{"compound": "TaPd₂Au", "space_group": "I4/mmm", "method": "HISS", "elastic constant C13 [GPa]": 182.1, "elastic constant C33 [GPa]": 321.3, "elastic constant C44 [GPa]": 109.1, "Poisson's ratio (Hill average)": 0.348, "longitudinal speed of sound in a polycrystal [km/s]": 4.611, "transverse speed of sound in a polycrystal [km/s]": 2.227}
{"compound": "Li₃AsS₃Te", "space_group": "R3m", "method": "PBEsol", "elastic constant C13 [GPa]": 6.43, "elastic constant C33 [GPa]": 9.60, "elastic constant C44 [GPa]": 6.24, "Poisson's ratio (Hill average)": 0.281, "longitudinal speed of sound in a polycrystal [km/s]": 2.527, "transverse speed of sound in a polycrystal [km/s]": 1.395}